{"compound": "CoAl(001)/PbTiO3(001)/CoAl(001) capacitor (P4mm film, Co-terminated electrodes) under short-circuit boundary conditions", "system": "16-cation-plane film, TiO2-terminated at the bottom and PbO-terminated at the top, CoAl (CsCl type) strained to the film in-plane lattice, sharp interfaces, single domain, polarization up toward the top electrode, plane numbering starting at the interface the polarization points away from", "method": "r2SCAN+rVV10", "remark": "not checked against measurements", "average cation charge from Bader analysis in cation layer 13 [e]": 2.30, "average cation charge from Bader analysis in cation layer 14 [e]": 1.43, "average cation charge from Bader analysis in cation layer 15 [e]": 2.26, "average cation charge from Bader analysis in cation layer 16 [e]": 1.01}